Calculations on Ti4FeRh (P4/mmm) (-1.5% uniaxial strain along [110]) with LAK yield a DOS near EF (about ±0.2 eV) of 0.700 states/eV per atom. Calculations on Tl6WO12 (R-3) (on the lattice of La6WO12) with HSE06 yield a calculated energy band gap of 1.3 eV. Calculations on Cu4Co8Sn3Si (R-3m) with GGA-PBEsol yield a volume per atom of 12 Å³/atom. Calculations on Fe6CN2 (P-31m) (at 10 GPa) with rSCAN yield a DOS near EF (about ±0.2 eV) of 0.909 states/eV per atom, a spin polarization near the Fermi level of -33.89 % and a largest atomic spin magnetic moment of 1.905 Bohr magnetons. Calculations on IrPt2PdSi4 (Pm) (+2% biaxial strain in the (010) plane, other dimensions held) with r²SCAN yield a DOS near EF (about ±0.2 eV) of 0.226 states/eV per atom, an E_strained − E_unstrained of 15.67 meV atom⁻¹ and a mean in-plane stress σ∥ (positive = tensile) of 7.949 GPa. With optPBE-vdW, we obtain for AuCuS (Cmcm) an incompressibility of 56 GPa. With HSE06, we obtain for In2BAl2P5 (I-4m2) (remark: doubtful: it includes the strain energy of another functional's geometry) a ΔHf of -0.3 eV per atom. With rMS-RPBEl, we obtain for CuGe (P2_13) a DOS near EF (about ±0.2 eV) of 0.348 states/eV per atom. Calculations on Ca2Zn4AlSi3 (C222) with GGA-PBEsol yield a frequency of the lowest Γ-point optical mode (negative values denote imaginary frequencies) of 59.95 1/cm. Calculations on ZrRu2N (P4/nmm) with HSE06 (remark: doubtful) yield a volume per atom of 13 Å³/atom. Calculations on ReWCr10 (P-1) (+1% biaxial strain in the (001) plane) with BEEF-vdW yield a DOS near EF (about ±0.4 eV) of 0.918 states/eV per atom. Calculations on Y3GeN (Pm-3m) with N12 yield a DOS near EF (about ±0.2 eV) of 0.552 states/eV per atom. With r²SCAN, we obtain for Ba2PbZr3O9 (C2) (+2.4% biaxial strain in the (100) plane) a longest Zr–neighbour distance in the first coordination sphere of 2.247 Å and an ε⊥ (normal to the (100) plane) of -1.575 %. With r²SCAN, we obtain for RbTiPO5 (Pna2_1) (at 2.5 GPa) (remark: without LO-TO splitting) a highest Γ-point phonon frequency of 1131 1/cm. Calculations on Lu3ScGe4 (Cm) (-2% biaxial strain in the (010) plane) with r²SCAN yield a longest Ge–neighbour distance in the first coordination sphere of 3.089 Å and an ε⊥ (normal to the (010) plane) of 1.249 %. When Fe3Pt (Pm-3m) is measured, the saturation moment per atom is 2.2 μB (Cu3Au (L1_2) type, ordered, extrapolated to 0 K, magnetization). With r²SCAN, we obtain for L12 Fe3Pt (Pm-3m) a net magnetic moment μ of 2.3 μ_B/atom. With r2SCAN+D3(BJ), we obtain for SeOCl2 (P2_1/m) (at 2 GPa) a median optical transition energy E_med of 5.836 eV. With r²SCAN, we obtain for C14H12F12I2N2 (P-1) (remark: doubtful) a CBM effective mass of 6.33 m_0. Calculations on Nb4SnC3 (P6_3/mmc) with TM (remark: doubtful: it includes the strain energy of another functional's geometry) yield a ΔHf of -0.7 eV per atom. With GGA-PBEsol, we obtain for scheelite strontium tungsten oxide (remark: doubtful) a reciprocal of the direction-averaged inverse hole effective mass of 2.404 m_0. With AM05, we obtain for CoPtPdCu (P4mm) (spins 120° spiral) a DOS near EF (about ±0.4 eV) of 1.240 states/eV per atom, a largest atomic spin magnetic moment of 1.762 Bohr magnetons and an energy relative to the state initialized with parallel spins of 216.5 meV per Co atom. With LDA, we obtain for FeRhPt4 (Amm2) a DOS near EF (about ±0.2 eV) of 1.298 states/eV per atom, a spin polarization near the Fermi level of 17.52 % and a largest atomic spin magnetic moment of 3.047 Bohr magnetons. Calculations on NaAuTe2 (C2/m) (+2% biaxial strain in the (001) plane) with r²SCAN yield a cell parameter a of 10.26 Å, a b of 4.171 Å, a calculated density of 6.105 g/cc, an avg. NN distance rNN of 2.846 Å, a min. Au–1NN distance of 2.703 Å and a longest Au–neighbour distance in the first coordination sphere of 2.703 Å. Calculations on Ag3Cu3Ga2 (Pmmm) with LDA yield a DOS near EF (about ±0.2 eV) of 0.311 states/eV per atom.